With r2SCAN meta-GGA, we obtain for a film, in (10-10) orientation, of Y3Sb2Te (about 11 Å thick ({211} on the underlying cubic axes)) an electronic density of states near the Fermi level (within about 0.2 eV) of 0.586 states/eV per atom. With HSE06 hybrid DFT, we obtain for YAu2GaAl [P4/nmm] an electronic density of states near the Fermi level (within about 0.4 eV) of 0.367 states/eV per atom. With SevenNet-0 (machine-learned potential), we obtain for the (110) surface of MgHfNiCu [F-43m] (6.6 Å film) a surface formation energy of 1.3 J m⁻². With DFT (PBEsol), we obtain for a neutral Li interstitial in Hg3Zn5SSe7 [Pm] (32-atom cell, from the pure elements) a formation energy E_f of -0.4 eV. With PBEsol+DMFT, we obtain for the (010) face of CaMn2Bi2 [P21/m] (6.1 Å film) (remark: not the ground state) a calculated E_gap of 0.0 eV. With r2SCAN meta-GGA, we obtain for Ta3Nb3B8 [P-1] a volume per atom of 10 Å³ per atom. With HSEsol, we obtain for the V_Te⁰ defect (next to 3 Sb) in a sheet of ScSbSe2Te (30-atom cell) a calculated maximum gap around the Fermi energy of 0.641 eV and a calculated energy separation between the highest filled and lowest empty states of 0.641 eV. Calculations on the Se_O defect in 2H delafossite silver aluminum oxide (1 in 16) with r2SCAN meta-GGA (remark: doubtful) yield a ΔE_sub of 5.5 eV. Calculations on the Si_P defect (next to 1 Al and 3 Ga) in Ga2Al3N3P2 [R3m] (1 in 8) with DFT-LDA yield an electronic density of states near the Fermi level (within about 0.4 eV) of 0.115 states/eV per atom. Calculations on a neutral Sn vacancy in CaCu3Sn4O12 [Im-3] (40-atom cell) with OFR2 yield a net spin magnetization integrated over the cell of 1.999 μ_B and a largest atomic spin magnetic moment of 0.192 μ_B. With MACE-MPA-0 (machine-learned potential), we obtain for BaMgInGa3 [P3m1] a volume per atom of 25 Å³ per atom. With PET-OMAD-S (machine-learned potential), we obtain for Ag2HfS2Te [C2/m] a Debye temperature from elastic wave velocities of 174.6 K. With r2SCAN meta-GGA, we obtain for LaZn3Si [Fmm2] a Debye temperature from elastic wave velocities of 375.8 K. With vdW-DF2, we obtain for Sc5Ru4Ga [P4/mmm] (remark: doubtful: it includes the strain energy of another functional's geometry) a formation energy per atom of -0.6 eV atom⁻¹. With HSE06 hybrid DFT, we obtain for the (010) face of BaHOBr [Pnma] (8.6 Å film) a surface formation energy of 0.2 J m⁻². With PET-OMat-S (machine-learned potential), we obtain for the (100) face of YMn2B2 [I4/mmm] (5.1 Å film) a surface formation energy of 2.3 J m⁻². Calculations on Hf3Co [Cmcm] with r2SCAN meta-GGA yield an electronic density of states near the Fermi level (within about 0.4 eV) of 1.112 states/eV per atom. With OFR2, we obtain for the Ag_Ir defect (12-fold site) in Y2HfIr3 [P4/mmm] (1 in 27) (remark: doubtful: it includes the strain energy of another functional's geometry) a ΔE_sub of 1.1 eV. Calculations on the Ti_Fe⁰ defect in TiFe4Zn [F-43m] (24-atom cell, from the pure elements) with DFT (PBEsol) (remark: doubtful) yield a formation energy E_f of 0.3 eV. With DFT (PBEsol), we obtain for the Ni_Ge defect in A15 triniobium germanide (1 in 8) a ΔE_sub of 1.3 eV. With r2SCAN meta-GGA, we obtain for the S_Se⁰ defect in a sheet of Hf3S3Se2Te (36-atom cell) an E_vac − E_CBM of 4.8 eV. With rev-vdW-DF2, we obtain for the (010) face of La3Pt3P2 [Cmcm] (11.0 Å film) an electronic density of states near the Fermi level (within about 0.2 eV) of 0.500 states/eV per atom. Calculations on the B_Be defect (site 1 of 2) in MgBe2Te3 [Cc] (1 in 12) with r2SCAN meta-GGA yield a lattice parameter a of 7.223 Å, a unit cell dimension b of 12.65 Å, a lattice constant c of 7.185 Å, a ⟨dNN⟩ (dopant site, 4-fold coordination) of 2.434 Å and a ΔV/V (per-atom volumes) of -0.321 %. Calculations on the (001) face of FeSi-type PdGa (7.3 Å film) with DFT (PBEsol) yield a surface formation energy of 1.3 J m⁻². Calculations on the N_i⁰ defect in Sc4ZrCu [P4/mmm] (24-atom cell) with r2SCAN+rVV10 yield an electronic density of states near the Fermi level (within about 0.4 eV) of 1.099 states/eV per atom. Calculations on the C_i⁰ defect in W2Cr2CN3 [P-6m2] (32-atom cell, from the pure elements) with PET-OMat-S (machine-learned potential) yield a formation energy E_f of 3.7 eV. With DFT-LDA, we obtain for the (110) face of V4CrMn [P4/mmm] (6.1 Å film) a WF of 4.6 eV. With HSE06 hybrid DFT, we obtain for the Hg_Ga defect (site 1 of 5) in InGa7Sb8 [Pmm2] (1 in 14) a calculated maximum gap around the Fermi energy of 0.382 eV and a calculated energy separation between the highest filled and lowest empty states of 0.000 eV. With r2SCAN meta-GGA, we obtain for the (11-20) face of Ti4GaSn [P-6m2] (4.6 Å film) a WF of 4.3 eV. With DFT (PBEsol), we obtain for the (100) surface of La6Ag5Al [Cmmm] (7.9 Å film) a calculated E_gap of 0.0 eV. With r2SCAN meta-GGA, we obtain for NaGeSb [P63mc] (remark: doubtful: the gap is so narrow that the bands may be inverted) a hole effective mass (harmonic mean over directions) of 0.289 mₑ. With DFT (PBEsol), we obtain for the In_Cr defect in VW4CrN6 [P3m1] (1 in 4) (remark: doubtful: the cells may differ in a second way, such as a distortion that only some of them made, so their differences needn't come from the stated change) a ⟨dNN⟩ (dopant site, 6-fold coordination) of 2.275 Å.